Computed values

CoCl3 (cobalt chloride) [P-31m], nanosheet, 4 layers by HISS → E_vac − E_CBM 4.9 eV